Calculated properties

Task: estimate the PBEsol result for wurtzite Al0.75Sc0.25N alloyed with La at 8.33% of the cation sites ((0001) film, εxx = εyy = +1%, single SQS cell (Al32Sc12La4N48)) (remark: the same calculation in r2SCAN+rVV10 missed its lab check).
Answer: kt2 (electromechanical coupling) 20.3 %